silicon, Pt-B pair (Pt(Si)–B(Si)), total spin moment of 1 μB in the 0 charge state and 0 μB in the -1 charge state
functional: HSE06 + one-dimensional multiphonon theory
remark: from an extrapolated curve; other routes probably dominate; such values missed their lab check badly, and real capture can be far faster
direct NMP electron capture cross section, 300 K, charge state 0: 4.8e-19 cm²
direct NMP electron capture cross section, 150 K, charge state 0: 3.4e-20 cm²
direct NMP electron capture cross section, 450 K, charge state 0: 2.5e-18 cm²
direct multiphonon rate coefficient for electron capture at T = 300 K into the defect with initial charge q = 0: 9.9e-12 cm³/s
E_a of the electron capture cross section around 300 K, defect initially in charge state 0: 0.11 eV

monoclinic hafnium oxide, oxygen divacancy (V(O)–V(O)), 4-fold Hf-coordinated O site (mean distance 2.20 Å) and 3-fold Hf-coordinated O site (mean distance 2.08 Å), total magnetic moment 0 μB for q = +2 and 1 μB for q = +1, metastable configuration for q = +2
functional: HSE06 + one-dimensional multiphonon theory
remark: the pair isn't bound at some charges; other routes probably dominate; depends on where the coupling is taken; such values missed their lab check badly, and real capture can be far faster
direct NMP electron capture cross section, 300 K, charge state +2: 1.4e-18 cm²
direct NMP electron capture cross section, 150 K, charge state +2: 3.6e-19 cm²
direct NMP electron capture cross section, 450 K, charge state +2: 6.2e-18 cm²
direct multiphonon rate coefficient for electron capture at T = 300 K into the defect with initial charge q = +2: 1.3e-11 cm³/s
E_a of the electron capture cross section around 300 K, defect initially in charge state +2: 0.08 eV

tetragonal strontium titanate (space group I4/mcm), Ti monovacancy, total spin moment of 1 μB in the -3 charge state and 0 μB in the -4 charge state
functional: HISS + one-dimensional multiphonon theory with HSE06 coupling
remark: one charge is never the lowest (negative U); depends on the cell's size; may include a distortion of the host itself; such values missed their lab check badly, and real capture can be far faster
direct NMP electron capture cross section, 300 K, charge state -3: 1.3e-18 cm²

germanium, Sb-P pair (Sb(Ge)–P(Ge)), total spin moment of 0 μB in the +2 charge state and 1 μB in the +1 charge state
functional: HISS + one-dimensional multiphonon theory with HSE06 coupling
remark: one charge is never the lowest (negative U); the pair isn't bound at some charges; from an extrapolated curve; near or past the s-wave limit, so it only shows fast capture; such values missed their lab check badly, and real capture can be far faster
direct NMP electron capture cross section, 300 K, charge state +2: 1.1e-13 cm²

anatase titanium dioxide, N substitutional on O, net spin moment: 1 μB for charge +2, 0 μB for charge +1, metastable defect configuration for charge +2
functional: DD-r2SCAN + one-dimensional multiphonon theory with HSE06 coupling
remark: one charge is never the lowest (negative U); the host also self-traps holes; from an extrapolated curve; such values missed their lab check badly, and real capture can be far faster
direct nonradiative multiphonon hole capture cross section at T = 300 K, initial charge state +1: 2.7e-19 cm²

zircon-type ZrSiO4, N substitutional on O, net spin moment: 1 μB for charge +2, 0 μB for charge +1, metastable defect configuration for charge +1
functional: DD-r2SCAN + one-dimensional multiphonon theory with HSE06 coupling
remark: one charge is never the lowest (negative U); the same atoms are lower as another defect; such values missed their lab check badly, and real capture can be far faster
direct nonradiative multiphonon hole capture cross section at T = 300 K, initial charge state +1: 7.3e-20 cm²

bixbyite yttrium oxide, Bi substitutional on Y, 6-fold O-coordinated Y site, mean distance 2.28 Å, total magnetic moment 0 μB for q = +2 and 1 μB for q = +1
functional: HISS + one-dimensional multiphonon theory with HSE06 coupling
remark: one charge is never the lowest (negative U); the host also self-traps holes; such values missed their lab check badly, and real capture can be far faster
direct nonradiative multiphonon hole capture cross section at T = 300 K, initial charge state +1: 2e-22 cm²

4H-silicon carbide, complex of a C monovacancy and a vanadium substitutional on Si, C(h) and Si(h) sites, total moment 0 μB at q = -1 and 1 μB at q = -2, metastable geometry at q = -2
functional: HISS + one-dimensional multiphonon theory with HSE06 coupling
remark: from an extrapolated curve; such values missed their lab check badly, and real capture can be far faster
direct NMP electron capture cross section, 300 K, charge state -1: 2.4e-17 cm²

gallium nitride, Zn-Li pair (Zn(Ga)–Li(Ga)), total spin moment of 2 μB in the +1 charge state and 1 μB in the 0 charge state
functional: r2SCAN + one-dimensional multiphonon theory with HSE06 coupling
remark: the spin is unsure; from an extrapolated curve; such values missed their lab check badly, and real capture can be far faster
direct nonradiative multiphonon hole capture cross section at T = 300 K, initial charge state 0: 2.1e-18 cm²

carbon (space group Fd-3m), Sn–vacancy pair (V(C)–Sn(C)), total spin moment of 1 μB in the +1 charge state and 2 μB in the 0 charge state
functional: HISS + one-dimensional multiphonon theory with HSE06 coupling
remark: from an extrapolated curve; other routes probably dominate; such values missed their lab check badly, and real capture can be far faster
direct nonradiative multiphonon hole capture cross section at T = 300 K, initial charge state 0: 6.8e-19 cm²

gallium phosphide, P interstitial, net spin moment: 0 μB for charge +1, 1 μB for charge 0, metastable defect configuration for charge +1
functional: r2SCAN + one-dimensional multiphonon theory with HSE06 coupling
remark: such values missed their lab check badly, and real capture can be far faster
direct nonradiative multiphonon hole capture cross section at T = 300 K, initial charge state 0: 1.6e-15 cm²

C-type scandium oxide, Sc monovacancy, 6-fold O-coordinated Sc site, mean distance 2.12 Å, total magnetic moment 1 μB for q = +2 and 0 μB for q = +1
functional: HSE06 + one-dimensional multiphonon theory
remark: the same atoms are lower as another defect; the spin is unsure; may be a broken-symmetry spin state; such values missed their lab check badly, and real capture can be far faster
direct nonradiative multiphonon hole capture cross section at T = 300 K, initial charge state +1: 3.9e-18 cm²
direct nonradiative multiphonon hole capture cross section at T = 150 K, initial charge state +1: 6.1e-19 cm²
direct nonradiative multiphonon hole capture cross section at T = 450 K, initial charge state +1: 9.7e-18 cm²
direct multiphonon hole capture coefficient at 300 K for the defect in charge state +1: 1.8e-11 cm³/s
activation energy of the hole capture cross section near 300 K for charge state +1: 0.06 eV

hexagonal boron nitride, C substitutional on N, total spin moment of 1 μB in the 0 charge state and 0 μB in the -1 charge state
functional: DD-r2SCAN + one-dimensional multiphonon theory with HSE06 coupling
remark: other routes probably dominate; such values missed their lab check badly, and real capture can be far faster
direct nonradiative multiphonon hole capture cross section at T = 300 K, initial charge state -1: 5.5e-23 cm²

InGaZnO4 (space group P2/m), Li on Zn's site next to N on O's site, with its cations ordered, on the O site with 2 Ga + 2 Zn neighbours at a mean 2.03 Å, net spin 2 μB at charge +2 and 1 μB at charge +1, in a metastable form at charge +2
functional: HSE06 + one-dimensional multiphonon theory
remark: one charge is never the lowest (negative U); depends on where the coupling is taken; such values missed their lab check badly, and real capture can be far faster
direct NMP electron capture cross section, 300 K, charge state +2: 1.2e-14 cm²
direct NMP electron capture cross section, 150 K, charge state +2: 1.1e-14 cm²
direct NMP electron capture cross section, 450 K, charge state +2: 1.2e-14 cm²
direct multiphonon rate coefficient for electron capture at T = 300 K into the defect with initial charge q = +2: 2.7e-07 cm³/s
E_a of the electron capture cross section around 300 K, defect initially in charge state +2: 0.00 eV

sinoite (disilicon dinitride oxide), vanadium substitutional on Si, total spin moment of 2 μB in the -1 charge state and 3 μB in the -2 charge state
functional: HSE06 + one-dimensional multiphonon theory
remark: such values missed their lab check badly, and real capture can be far faster
direct NMP electron capture cross section, 300 K, charge state -1: 3.3e-21 cm²
direct NMP electron capture cross section, 150 K, charge state -1: 1e-22 cm²
direct NMP electron capture cross section, 450 K, charge state -1: 1.9e-20 cm²
direct multiphonon rate coefficient for electron capture at T = 300 K into the defect with initial charge q = -1: 5.7e-14 cm³/s
E_a of the electron capture cross section around 300 K, defect initially in charge state -1: 0.12 eV

wurtzite beryllium oxide (space group P63mc), O monovacancy, total spin moment of 0 μB in the 0 charge state and 1 μB in the -1 charge state
functional: DD-r2SCAN + one-dimensional multiphonon theory with HSE06 coupling
remark: one charge is never the lowest (negative U); the carrier changes its orbital on the way; from an extrapolated curve; such values missed their lab check badly, and real capture can be far faster
direct NMP electron capture cross section, 300 K, charge state 0: 9.6e-17 cm²

alpha-alumina (space group R-3c), Pt substitutional on Al, total spin moment of 2 μB in the -1 charge state and 1 μB in the -2 charge state
functional: HSE06 + one-dimensional multiphonon theory
remark: one charge is never the lowest (negative U); from an extrapolated curve; other routes probably dominate; such values missed their lab check badly, and real capture can be far faster
direct NMP electron capture cross section, 300 K, charge state -1: 7.2e-18 cm²
direct NMP electron capture cross section, 150 K, charge state -1: 1.9e-18 cm²
direct NMP electron capture cross section, 450 K, charge state -1: 1.3e-17 cm²
direct multiphonon rate coefficient for electron capture at T = 300 K into the defect with initial charge q = -1: 1.4e-10 cm³/s
E_a of the electron capture cross section around 300 K, defect initially in charge state -1: 0.04 eV

bixbyite In2O3 (space group Ia-3), Mg on In's site, on the In site with 6 O neighbours at a mean 2.19 Å, net spin 1 μB at charge 0 and 0 μB at charge -1, in a metastable form at charge -1
functional: HSE06 + one-dimensional multiphonon theory
remark: the same atoms are lower as another defect; such values missed their lab check badly, and real capture can be far faster
direct NMP electron capture cross section, 300 K, charge state 0: 2.2e-18 cm²
direct NMP electron capture cross section, 150 K, charge state 0: 2.5e-18 cm²
direct NMP electron capture cross section, 450 K, charge state 0: 1.9e-18 cm²
direct multiphonon rate coefficient for electron capture at T = 300 K into the defect with initial charge q = 0: 5.5e-11 cm³/s
E_a of the electron capture cross section around 300 K, defect initially in charge state 0: -0.01 eV

HZO (space group Pc), Ge substitutional on Hf, total spin moment of 0 μB in the 0 charge state and 1 μB in the -1 charge state
functional: r2SCAN + one-dimensional multiphonon theory with HSE06 coupling
remark: one charge is never the lowest (negative U); one vibration describes it poorly; from an extrapolated curve; such values missed their lab check badly, and real capture can be far faster
direct NMP electron capture cross section, 300 K, charge state 0: 1.7e-16 cm²

cassiterite (tin dioxide), Fe substitutional on Sn, total spin moment of 3 μB in the +1 charge state and 4 μB in the 0 charge state
functional: HISS + one-dimensional multiphonon theory with HSE06 coupling
remark: a lower electronic state was found; other routes probably dominate; such values missed their lab check badly, and real capture can be far faster
direct nonradiative multiphonon hole capture cross section at T = 300 K, initial charge state 0: 1.6e-17 cm²

wurtzite AlN (space group P63mc), Zn on Al's site next to interstitial H, net spin 1 μB at charge -1 and 0 μB at charge -2
functional: DD-r2SCAN + one-dimensional multiphonon theory with HSE06 coupling
remark: one charge is never the lowest (negative U); the pair isn't bound at some charges; from an extrapolated curve; other routes probably dominate; such values missed their lab check badly, and real capture can be far faster
direct nonradiative multiphonon hole capture cross section at T = 300 K, initial charge state -2: 4.5e-22 cm²

β-gallium oxide, vacancy-N pair (V(Ga)–N(O)), mean bond lengths 1.84 Å to the 4 O neighbours of the Ga site and 1.87 Å to the 3 Ga neighbours of the O site, net magnetization 1 μB at charge -1 and 0 μB at charge -2, metastable configuration of charge -2
functional: r2SCAN + one-dimensional multiphonon theory with HSE06 coupling
remark: one charge is never the lowest (negative U); a lower electronic state was found; such values missed their lab check badly, and real capture can be far faster
direct NMP electron capture cross section, 300 K, charge state -1: 1.6e-23 cm²

monoclinic zirconia, C substitutional on O, 3-fold Zr-coordinated O site, mean distance 2.09 Å, total magnetic moment 0 μB for q = +4 and 1 μB for q = +3
functional: r2SCAN + one-dimensional multiphonon theory with HSE06 coupling
remark: it has rearranged away from the named sites; from an extrapolated curve; other routes probably dominate; such values missed their lab check badly, and real capture can be far faster
direct NMP electron capture cross section, 300 K, charge state +4: 4.8e-17 cm²

zinc telluride, H at an interstitial site, total spin moment of 1 μB in the 0 charge state and 0 μB in the -1 charge state
functional: HSE06 + one-dimensional multiphonon theory
remark: one charge is never the lowest (negative U); one vibration describes it poorly; from an extrapolated curve; other routes probably dominate; such values missed their lab check badly, and real capture can be far faster
direct nonradiative multiphonon hole capture cross section at T = 300 K, initial charge state -1: 2.7e-15 cm²
direct nonradiative multiphonon hole capture cross section at T = 150 K, initial charge state -1: 2.6e-16 cm²
direct nonradiative multiphonon hole capture cross section at T = 450 K, initial charge state -1: 4.8e-15 cm²
direct multiphonon hole capture coefficient at 300 K for the defect in charge state -1: 3.6e-08 cm³/s
activation energy of the hole capture cross section near 300 K for charge state -1: 0.05 eV